Task: estimate the AM05 result for Ca2RuCuZn6 (C2/m) (remark: doubtful: it includes the strain energy of another functional's geometry).
Answer: formation energy from the elements 0.03 eV/atom